According to r²SCAN+U, MnSeO3 [Pnma] has a calculated E_g (direct) of 3.80 eV and a calculated band gap with SOC of 3.72 eV.